We ran rev-vdW-DF2 on the reaction HCHO* → CH2* + O* on Rh(111) precovered with 2.5 Me-amd per nm² (1.57 nm² cell, Me-amd: N,N'-dimethylacetamidinate) and found that its transition-state C–O bond length for the bond being broken is 2.07 angstrom, its absolute value of the transition-state imaginary frequency, frozen slab is 414 1/cm, its q_Bader(ads) at the TS is -0.78 e and its zero-point energy correction to the forward activation energy is -0.07 eV.